Computed values

## rhodium metal (Rh), vacancy-assisted diffusion of substitutional vanadium on Rh sites, path: the lowest for long-range travel
RPBE results
migration energy barrier: 1.48 eV

## second intermediate in the aqueous cleavage of the Si-Si bond of SiHF-Si on an edge of a ten-atom cage cut from silicon and capped with H, as on a (100) face (a cluster model of silicon) by HF, 3 further explicit waters, etchant at 1 mol/L, associative path; at this point: with the bond broken and a new group on the center
ωB97M-V/SMD//B3LYP-D4 results
Wiberg bond index (WBI) for the Si-Si bond to the departing group: 0.04
IAO partial charge of the central Si: 1.32 e
intrinsic atomic orbital (IAO) charge of the departing silicon: -0.30 e

## Si$_{46}$N$_{32}$C$_{26}$H$_{28}$ model of a-SiCN:H at 21 at% H, one He atom
PBE0-D3(BJ) on r2SCAN+rVV10 geometries results
remark: not checked against measurements; the glass is a bond-switching model
median E$_{a}$ for permeation (highest transition state on the easiest route through the glass vs. the free gas, n = 5 cells): 0.56 eV
overall diffusion barrier along the optimal minimum-energy path (MEP) through the glass, referenced to the lowest-energy site (5-cell median): 0.58 eV

## scandium trialuminide (Al$_{3}$Sc) [Pm-3m, cubic], Mg solute, chemical-potential range limited by precipitation of the pure elements or by vacancies forming spontaneously, without other compounds as competing phases
RPBE on r2SCAN geometries results
remark: the same calculation in r2SCAN missed its lab check
Q (V_Al mechanism, equilibrium, Al-rich, from the most stable site): 2.44 eV
equilibrium E$_{a}$ for Al-vacancy-assisted diffusion from the ground-state site, Sc-rich: 1.73 eV

## anatase-type TiO$_{2}$ containing 1 titanium vacancy and 4 O-site F for every 8 formula units, stress-free P2 structure, lowest-energy arrangement identified
HSE06 on r2SCAN+rVV10 geometries results
remark: not checked against measurements
theoretical bandgap energy: 3.71 eV

## SiO$_{2}$(101) (α-cristobalite, 4.9 single silanols/nm²), band of the bend of OH bonded to Si (the 2nd highest in wavenumber of 3 such; one mode per cell) at the reacting site after the step O-H* + HfCp(NMe2)3 → O-Hf(C5H5)(NMe2)2* + HNMe2, in-plane cell area of 1.6 nm²
rev-vdW-DF2 results
remark: not checked against measurements; the product may have lower forms
per-cell infrared absorption intensity for light polarized normal to the surface: 2.3 km/mol

## W adatom on a free-standing 1T-SnS$_{2}$ monolayer with a nearest-neighbour S divacancy across the layer, one vacancy in the top and one in the bottom face, at its landing site
r2SCAN+rVV10 results
Bader charge of W: 0.95 e
Hirshfeld spin population of W, N↑ − N↓: 0.00 Bohr magnetons
net magnetic moment (spin): 0 Bohr magnetons
minimum W–S distance: 2.21 angstrom
minimum W–Sn distance: 2.59 angstrom

## SrZn2 [Imma], r2SCAN structure, axes a < c < b
r²SCAN results
Sharvin conductance per unit area through the (111) plane: 0.376 ×10¹⁵ S/m²

## single Fe atom on free-standing monolayer 1H-MoS$_{2}$ with one S of the top layer substituted by O
r2SCAN+rVV10 results
remark: this method missed its lab check
binding strength at the deepest site, measured from the isolated atom (positive if bound): 2.10 eV
energy of the transition state for crossing the sheet, with the free atom as zero: 0.80 eV
most favourable site energy per Fe atom relative to bulk Fe: 2.78 eV
transition-state energy for passing through the sheet, relative to bulk Fe: 5.69 eV
energy of the most strongly bound site measured from the adatom state on the pristine sheet: -0.03 eV
ΔE$_{TS}$ for passing through the sheet (ref. adatom on pristine sheet): 2.88 eV

## freestanding (010)-oriented monoclinic HfO$_{2}$ (P21/c) thin film with a thickness of 6 cation layers, bare slab subjected to a biaxial strain of +1.5%
PBEsol on r2SCAN+rVV10 geometries results
remark: not checked against measurements
surface energy per unit area (mean of both faces, relative to the equally strained crystal): 1.55 J/m²
excess energy over the strain-free bulk monoclinic polymorph (P21/c): 448.6 meV per cation
ΔE$_{bulk}$ of the parent crystal at the same strain vs. the strain-free m-phase (P21/c): 10.9 meV per cation
absolute electrostatic potential energy difference between the vacuum regions on either side of the slab: 0.00 eV

## substitutional H on an O site in amorphous indium zinc oxide (In/Zn = 1/2), defect charge 0, H lying 2.58 Å from the closest O and bound to Zn at 1.74 and 1.85 Å and to In at 2.04 Å
r²SCAN results
remark: a learned potential made the glass
Bader charge of H: -0.46 e

## β-silicon nitride, substitutional Se impurity at the N site (SeN), 3-fold Si-coordinated N site, mean distance 1.74 Å, total magnetic moment 0 μB for q = -1 and 1 μB for q = -2, metastable configuration for q = -1
HSE06 + one-dimensional multiphonon theory results
remark: it has rearranged away from the named sites; one charge is never the lowest (negative U); from an extrapolated curve; such values missed their lab check badly, and real capture can be far faster
direct multiphonon electron capture cross-section at 300 K, charge state -1: 1.6e-17 cm²
direct multiphonon electron capture cross-section at 150 K, charge state -1: 2e-18 cm²
direct multiphonon electron capture cross-section at 450 K, charge state -1: 4.1e-17 cm²
electron capture coefficient C$_{n}$ at 300 K by direct multiphonon capture, initial charge state -1: 2.2e-10 cm³/s
E$_{σ}$ for electron capture near 300 K, initial charge state q = -1: 0.07 eV

## dititanium nitride (Ti$_{2}$N) [P4$_{2}$/mnm, tetragonal], vacancy-assisted Cu migration, substitutional on the Ti site, paired with V_Ti
PBEsol on r2SCAN geometries results
remark: not checked against measurements
solute–vacancy binding energy (positive = attractive): 0.42 eV

## tetragonal (P42/nmc) ZrO$_{2}$:La with La at a cation-site fraction of 18.8% and compensating V_O at an O-site fraction of 4.69%, fully relaxed, single Zr$_{26}$La$_{6}$O$_{61}$ SQS
r²SCAN results
remark: the same calculation in r2SCAN+rVV10 missed its lab check; the tetragonal cell is distorted, and is tetragonal only on average; nearer to cubic than to tetragonal
mean static relative permittivity at constant strain: 32.1
minimum principal value of the static relative permittivity tensor at fixed strain: 28.0
intermediate principal low-frequency dielectric constant at constant strain, ionic plus electronic: 30.8
maximum principal value of the clamped static dielectric tensor (constant strain): 37.6

## Al1 Mg1 Si1 [Pnma, orthorhombic], no grain boundaries, completely diffuse surface scattering, orientation average
RPBE + a Boltzmann size-effect model results
remark: not checked against measurements; its bulk resistivity comes from a calculation that missed its lab check
resistivity at 295 K for a film thickness of 5 nm: 36.2 μΩ·cm
resistivity at 295 K for a film thickness of 10 nm: 27.0 μΩ·cm
resistivity at 295 K for a film thickness of 20 nm: 22.0 μΩ·cm
resistivity at 295 K for a film thickness of 50 nm: 19.0 μΩ·cm

## reaction SiCl* + H* → HCl* + Si* on Si-terminated tetragonal MoSi2(112) precovered with 7.3 Si per nm², in-plane cell area 1.24 nm²
rev-vdW-DF2 results
remark: the barrier may be too high, as the path starts above the reactants' lowest state; the surface itself rearranges; the layer rearranges into a lower form than its reference; the search may have missed a lower arrangement of the layer
breaking Si-Cl bond distance at the TS: 2.83 angstrom
length of the forming Cl-H bond in the transition state: 1.62 angstrom
TS imaginary mode frequency with a frozen slab (absolute value): 525 cm^-1
transition-state net Bader charge of the adsorbate: -0.24 e
E$_{ZPE}$(TS) − E$_{ZPE}$(IS): -0.13 eV

## Ga-Zn-O in the amorphous phase (Ga:Zn at. ratio 1:5), Zn atom (bonded to 4 O; 2.42 Å from the defect) at interstitial H (charge -1; as a hydroxyl; nearest metals Zn at 2.4 Å, Zn at 2.4 Å, Zn at 2.4 Å, Ga at 2.9 Å and Zn at 2.9 Å)
r²SCAN results
remark: not checked against measurements; a learned potential made the glass; metals trap two of the electrons, and in HSE06 such forms are almost never as stable as charge +1; without the cell's charged background, about 0.2 eV higher per unit of positive charge; with the core hole its sign may differ
Zn 1s binding energy shift without final-state effects, relative to the Zn average in the defect-free film: 0.35 eV
initial-state Zn 1s core-level shift (CLS) from the same atom's binding energy in the pristine structure: 0.19 eV

## underdense amorphous InGaZnO$_{4}$ of density 5.53 g/cm³, Ga atom (bonded to 4 O at 1.79 to 1.85 Å), non-defective cell, melt-quench realization 1
r²SCAN results
remark: such values missed their lab check; a learned potential made the glass
⁷¹Ga quadrupolar coupling constant C_Q: -10.6 MHz
quadrupolar asymmetry parameter η$_{Q}$: 0.46

## gas-phase dissociation YH(OEt)2⁻ → YH(OEt) + OEt⁻
ωB97M-V//ωB97X-D3(BJ) results
remark: not checked against measurements
dissociation energy at 0 K: 3.81 eV

## platinum (Pt) [Fm-3m, cubic], A-step kink (close-packed edge, square microfacet) on (111) terraces, high-index (15 13 23) surface, non-reconstructed, kink separation 12.5 Å, terraces 9.1 Å across, average of the 9-coordinate Pt sites (bond cutoff 3.32 Å)
PBEsol results
outward displacement from the bulk position normal to the vicinal surface: -0.01 angstrom
mean bond-length relaxation (d − d$_{bulk}$)/d$_{bulk}$: -0.7 %
centre of the occupied d band (ε$_{d}$ − E$_{F}$): -2.84 eV

## Pb-doped Σ7 (321)[-111] symmetric tilt grain boundary in fcc Au, one impurity atom per 0.95 nm²
RPBE results
remark: the same calculation in r2SCAN missed its lab check
segregation energy at the most stable site, relative to a substitutional site in bulk Au (negative = favorable segregation): -0.55 eV

## polar o-Hf$_{0.5}$Zr$_{0.5}$O$_{2}$ with 3.12% of the cations replaced by Pb and 1.56% of the O sites left vacant as compensation, fully relaxed, single Zr$_{16}$Hf$_{15}$PbO$_{63}$ SQS
LDA results
remark: not checked against measurements
cell length a: 5.212 angstrom
unit-cell edge b: 4.994 angstrom
c-axis length: 5.032 angstrom

## amorphous 2:1:2 indium-gallium-zinc oxide, O atom (bonded to 3 Zn at 1.93 to 1.97 Å), non-defective cell, melt-quench realization 4
r2SCAN with semicore states results
remark: such values missed their lab check; a learned potential made the glass
C_Q (e²qQ/h) of ¹⁷O: 3.78 MHz

## Re(0001) with 8.6 O per nm² on its terrace, etch step *ReO2 + *O → ReO3(g) (the Re is an adatom, and takes O from the terrace), 1.05 nm² cell
r2SCAN+rVV10 results
ΔZPE of the barrier: -0.03 eV

## gas-phase dissociative ionization e⁻ + ZnEt2(thf) → ZnEt2⁺ + THF + 2 e⁻, thf: tetrahydrofuran
B2GP-PLYP-D3(BJ)//ωB97X-D3(BJ) results
remark: not checked against measurements
thermodynamic threshold energy at 0 K: 8.44 eV

## gaseous Te(SiMe3)Cl, name: chloro(trimethylsilyl)tellurium
ωB97M-V//ωB97X-D3(BJ) results
remark: not checked against measurements
vertical ionization energy: 8.14 eV
adiabatic ionisation energy: 7.89 eV
VEA: 0.56 eV
AEA: 1.74 eV
E(neutral) − E(anion) at the anion's equilibrium geometry: 2.85 eV

## (50-51) symmetric tilt boundary about the [1-210] axis in hexagonal close-packed Ru
PBEsol results
remark: the same calculation in r2SCAN missed its lab check
grain boundary energy: 1.769 J/m²

## a-InGaZnO (In:Ga:Zn = 5:1:6) with one O atom replaced by F, O position with first-shell In at 2.14, 2.20, 2.21 Å in the undefected host, E$_{F}$ at the CB minimum, (1/2)F$_{2}$ and (1/2)O$_{2}$ as energy references
DD-PBE0 results
remark: a learned potential made the glass; not checked against measurements; one site in one model; includes a lasting rearrangement of the glass
formation energy at charge -1: -0.38 eV

## ordered Sc$_{0.125}$Al$_{0.875}$N [Cm, monoclinic], substitutional Ni impurity at the Sc site (NiSc), ordered alloy
r2SCAN with HSE06 band edges results
remark: such peaks were too low in GaN; this method missed its lab check on levels
peak emission energy E$_{em}$ for hole capture at charge -1 (if radiative): 2.35 eV

## magnesia (MgO), substitutional As impurity at the O site (AsO), defect charge of -1
r²SCAN results
isotropic on-site force constant of As: 26.0 eV/Å²

## adsorbate-free CoSi$_{2}$(111) cut to expose an intact Si-Co-Si sandwich layer, C atom (bonded to H, N and C; one of 2 alike) of intact adsorbed pyridine, surface coverage 0.91 nm⁻²
r2SCAN+rVV10 results
bond length d(C-H): 1.08 angstrom
bond length d(C-N): 1.35 angstrom
C-C bond distance: 1.38 angstrom
z coordinate relative to the highest non-hydrogen atom of the slab without adsorbate: 2.6 angstrom

## bare Cu(111), reaction SiH2I2 → SiHI2* + H* at a full inhibitor layer of butanethiol (bound by BuSH → C4H9S* + ½ H2; 6.1 per nm²), 1.48 nm² cell, gas at 10 Pa
transition-state theory on rev-vdW-DF2//r2SCAN+rVV10 results
remark: not checked against measurements; a higher saddle may lie on the way; an unconfirmed saddle; other bonds change too; the inhibitors move aside, over an unknown barrier; with estimated vibrations
E$_{a}$(from adsorbed state, 400 °C) in the Arrhenius rate law: 2.44 eV
log10(k/s⁻¹) from the adsorbed state at 400 °C: -4.1
log10 of the reverse rate constant in s⁻¹ at 400 °C: 10.4
log10 of the reaction probability per impingement at T = 400 °C: -19.9